DFT results

[r2SCAN] β-PtO2 (Pnnm), small electron polaron (remark: no self-trapped carrier was found): self-trapping energy EST = 0.00 eV
[r2SCAN] PbUO4 (Pbcm), self-trapped hole (remark: no self-trapped carrier was found): self-trapping energy EST = 0.00 eV
[r2SCAN] Pb6B10O21 (P-1), small hole polaron: self-trapping energy EST = 0.44 eV, height of the level above the top of the valence band = 1.60 eV, lattice deformation energy = 1.16 eV
[r2SCAN] AgZnPS4 (Pna21), small electron polaron: self-trapping energy EST = 0.32 eV, Ec − Et = 1.32 eV, lattice deformation energy = 1.00 eV
[r2SCAN] In3GaN4 (Cm), small hole polaron (remark: no self-trapped carrier was found): self-trapping energy EST = 0.00 eV
[r2SCAN+rVV10] Ca5Al2Sb6 (Pbam), small electron polaron (remark: no self-trapped carrier was found): self-trapping energy EST = 0.00 eV
[r2SCAN+rVV10] C32H22F10N2O6 (P-1), small hole polaron: self-trapping energy EST = 0.19 eV, height of the level above the top of the valence band = 0.51 eV, lattice deformation energy = 0.32 eV
[r2SCAN] Ruddlesden–Popper Sr3Ti2O7 (I4/mmm), small electron polaron (remark: no self-trapped carrier was found): self-trapping energy EST = 0.00 eV
[r2SCAN] Na4Pt3TiO8 (C2/m), self-trapped hole: self-trapping energy EST = 0.28 eV, height of the level above the top of the valence band = 0.81 eV, lattice deformation energy = 0.53 eV
[r2SCAN] low carnegieite (NaAlSiO4), small electron polaron (remark: no self-trapped carrier was found): self-trapping energy EST = 0.00 eV
[r2SCAN] CaAl2O(BO3)2 (R-3c), self-trapped hole: self-trapping energy EST = 1.25 eV, height of the level above the top of the valence band = 2.64 eV, lattice deformation energy = 1.39 eV, hopping barrier = 0.38 eV
[r2SCAN] FeAs4 (C2221), self-trapped hole (remark: no self-trapped carrier was found): self-trapping energy EST = 0.00 eV
[r2SCAN] PtSi3As2 (P1), small electron polaron (remark: no self-trapped carrier was found): self-trapping energy EST = 0.00 eV
[r2SCAN] Cu2GaBS4 (I-4), small hole polaron (remark: no self-trapped carrier was found): self-trapping energy EST = 0.00 eV
[r2SCAN] AuAsOS (P21), self-trapped hole (remark: no self-trapped carrier was found): self-trapping energy EST = 0.00 eV
[r2SCAN] MgB12C2 (Imma), small hole polaron (remark: no self-trapped carrier was found): self-trapping energy EST = 0.00 eV